First-principles data

With r2SCAN+rVV10, we obtain for tetragonal Hf0.5Zr0.5O2:Si,Ce (P42/nmc, 3.12% Si and 3.12% Ce relative to all cations) (zero pressure, one Hf15Zr15SiCeO64 SQS) (remark: the tetragonal cell is distorted, and is tetragonal only on average) a volume per cation site of 33.59 Å³.
Calculations on wurtzite ZnO with 8.33% Be on the cation sublattice ((0001) thin film, +3% epitaxial strain, one Zn44Be4O48 SQS supercell, lowest unconstrained path found for ferroelectric switching of 48 f.u.) with r2SCAN+rVV10 yield a volume per cation site (at the transition state) of 23.08 Å³, a c/a ratio (at the transition state) of 1.519 and a calculated band gap (at the transition state) of 1.5 eV.
Calculations on wurtzite GaN with 25% Cr on the cation sublattice (zero pressure, one Ga36Cr12N48 SQS) with r2SCAN+rVV10 (remark: an electronic state is unsure) yield a volume per cation site of 22.75 Å³, a c/a ratio of 1.616, a mean internal parameter u of 0.3785 and a net spin moment of the cell (from a start with parallel spins) of 36 μB.
With r2SCAN+rVV10, we obtain for S-substituted polar orthorhombic HfO2 (Pca2_1) with S on 6.25% of the anion sites (zero stress, Hf32O60S4 supercell, homogeneous polarization switching via the tetragonal phase) (remark: the tetragonal structure is distorted) a volume per cation site (at the transition state) of 35.28 Å³ and a calculated band gap (at the transition state) of 2.9 eV.
With r2SCAN+rVV10, we obtain for polar orthorhombic (Pca21) Hf0.5Zr0.5O2 with Tm on 12.5% of the cation sites and compensating vacancies on 3.12% of the O sites (stress-free, one quasi-random Hf14Zr14Tm4O62 cell, lowest unconstrained path found for polarization reversal in 32 formula units) (remark: 4f levels left out) a volume per cation site (at the transition state) of 34.20 Å³ and a calculated band gap (at the transition state) of 4.1 eV.
Calculations on antipolar Pbca-ZrO2 with 6.25% of the host cations replaced by neodymium and 1.56% of the oxygen sites left vacant to compensate (coherent with the (111) plane of the polar phase at +2% biaxial strain, in its own most stable orientation, one SQS supercell (Zr30Nd2O63)) with r2SCAN+rVV10 yield a volume per cation site of 34.97 Å³ and a mean in-plane stress (positive if tensile) of 6.4 GPa.
Calculations on antipolar Pbca-ZrO2 with 12.5% of the host cations replaced by yttrium and 3.12% of the oxygen sites left vacant to compensate (coherent with the (001) plane of the polar phase at -2% biaxial strain, in its own most stable orientation, one SQS supercell (Zr28Y4O62)) with r2SCAN+rVV10 yield a volume per cation site of 34.28 Å³ and a mean in-plane stress (positive if tensile) of -1.5 GPa.
With r2SCAN+rVV10, we obtain for Se-substituted polar orthorhombic Hf0.5Zr0.5O2 (Pca2_1) with Se on 1.56% of the anion sites (zero stress, single Hf16Zr16O63Se SQS cell, homogeneous polarization switching with polar and spacer layers interchanged) (remark: another path to the same state is lower) a volume per cation site (at the transition state) of 35.85 Å³ and a calculated band gap (at the transition state) of 3.9 eV.
Calculations on beryllium- and tin-codoped wurtzite GaN, with 25% and 25% of cation sites occupied, respectively (stress-free, one Ga24Be12Sn12N48 SQS, homogeneous ferroelectric reversal along the path through the layered-hexagonal nonpolar reference) with r2SCAN+rVV10 yield a volume per cation site (at the transition state) of 22.63 Å³, a c/a ratio (at the transition state) of 1.494 and a calculated band gap (at the transition state) of 0.6 eV.
With r2SCAN+rVV10, we obtain for polar orthorhombic ZrO2 (space group 29) with cation-site In at 6.25% and compensating O vacancies on 1.56% of the O sublattice ((111) thin film, -2% epitaxial strain, one Zr30In2O63 SQS supercell, lowest unconstrained path found for ferroelectric switching of 32 f.u.) a volume per cation site (at the transition state) of 33.64 Å³ and a calculated band gap (at the transition state) of 3.9 eV.
Calculations on AlN, layered hexagonal, buckling suppressed by constraint, cation-site dopants Ca (8.33%) and Zr (8.33%) (epitaxially strained to the (0001) plane of the wurtzite phase at -2% biaxial strain, single Al40Ca4Zr4N48 SQS) with r2SCAN+rVV10 yield a volume per cation site of 20.24 Å³, a c/a ratio of 1.506 and a mean in-plane stress (positive if tensile) of -38.2 GPa.
Calculations on calcium- and hafnium-codoped wurtzite AlN, with 16.7% and 16.7% of cation sites occupied, respectively (biaxially strained (-3%) (0001) film, single Al32Ca8Hf8N48 SQS, coherent polarization reversal through the layered hexagonal phase) with r2SCAN+rVV10 yield a volume per cation site (at the transition state) of 23.74 Å³, a c/a ratio (at the transition state) of 1.675 and a calculated band gap (at the transition state) of 1.8 eV.